Simulation summary

Zr11Te8(10-1) surface in C2/m, No. 12 | r²SCAN+rVV10 | surface energy 0.5 J/m2
Ir2RaSi2(001) surface in I4/mmm, No. 139, alternate slab termination | DFT-r2SCAN | surface energy 1.0 J/m2
AcSi2(10-11) surface in P6/mmm, No. 191 | DFT-PBE | surface energy 0.6 J/m2
Al2BeO4(11-21) surface in P-3m1, No. 164 | DFT-r2SCAN | surface energy 2.0 J/m2
GaNi3Sb(0001) surface in P-6m2, No. 187, NM calculation | DFT-r2SCAN | surface energy 1.6 J/m2
PbCuPd(10-12) surface in P6_3/mmc, No. 194 | r²SCAN+rVV10 | surface energy 0.6 J/m2
Pt4PdMg4(109) surface in I4/mmm, No. 139 | DFT-r2SCAN | surface energy 1.4 J/m2
Ni4Th4K(001) surface in Pmmn, No. 59, NM calculation | r²SCAN+rVV10 | surface energy 0.2 J/m2
ScHfOs2 in Fm-3m, (311) surface | DFT-r2SCAN | surface energy 2.6 J/m2
HfZr2 in Cm, (10-2) surface | DFT-r2SCAN | surface energy 1.9 J/m2
AgPd2Ca2(101) surface in Immm, No. 71 | DFT-r2SCAN | surface energy 1.0 J/m2
IrLi2(10-10) surface in P6/mmm, No. 191 | DFT-PBE | surface energy 0.9 J/m2
PtCsGe3(103) surface in I4mm, No. 107 | r²SCAN+rVV10 | surface energy 0.5 J/m2
Heusler Zn2AuCu(331) surface | DFT-PBE | surface energy 0.9 J/m2
RuAcGe(001) surface in P4/nmm, No. 129 | DFT-r2SCAN | surface energy 0.4 J/m2
Th2KSi6(0001) surface in P6/mmm, No. 191 | DFT-PBE | surface energy 0.4 J/m2
AuLaSi(0001) surface in P6_3/mmc, No. 194 | DFT-PBE | surface energy 1.2 J/m2
Li2Al3TaO8 in R-3m, (10-14) surface, another cut | DFT-r2SCAN | surface energy 2.0 J/m2
ordered Na0.5Li0.5F(10-14) surface in R-3m, No. 166 | DFT-r2SCAN | surface energy 0.3 J/m2
Rh3LaSi2(110) surface in Imma, No. 74 | r²SCAN+rVV10 | surface energy 2.1 J/m2
GaCuSr4Si2(001) surface in Amm2, No. 38 | r²SCAN+rVV10 | surface energy 0.5 J/m2
Bi2Ca(021) surface in Cmcm, No. 63 | DFT-PBE | surface energy 0.4 J/m2
Nb3C2O2(0001) surface in R-3m, No. 166 | DFT-r2SCAN | surface energy 0.1 J/m2
PdCs2Br4(001) surface in P4/mmm, No. 123 | r²SCAN+rVV10 | surface energy 0.3 J/m2
CoB in Cmcm, (111) surface, no spin | DFT-r2SCAN | surface energy 2.3 J/m2
Ca2Pb in Pnma, (100) surface | rev-vdW-DF2 | surface energy 0.7 J/m2
AuNi2Mg3La3(010) surface in Pnma, No. 62, NM calculation | DFT-r2SCAN | surface energy 0.9 J/m2
NaCu4S4 in P-3m1, (10-10) surface | DFT-PBE | surface energy 0.3 J/m2
cubic antiperovskite Ca3SbN(110) surface, alternate slab termination | r²SCAN+rVV10 (remark: may be polar) | surface energy 1.8 J/m2
Cs2YbI4 in I4/mmm, (110) surface | r²SCAN+rVV10 (remark: may be polar) | surface energy 0.4 J/m2
CsCl-type ZnSc(100) surface | DFT-PBE | surface energy 1.4 J/m2
double perovskite BiNaCs2Cl6(110) surface | vdW-DF3-opt2 | surface energy 0.3 J/m2